Task: estimate the r2SCAN result for B_Si at the CoSi2(111) (Si-terminated)/TaN(0001) (WC-type, Ta-terminated) coincidence interface (area per solute 0.86 nm², supercell with 7:12 surface cells, rotation angle 10.9°, in-plane strains in TaN of -2.2% and -2.2%) (remark: not checked against measurements; an idealized interface, with no sites tried inside the TaN; the conductor would break within itself first).
Answer: E_seg at the TaN fracture surface vs. a bulk CoSi2 substitutional site (negative = bound) -0.07 eV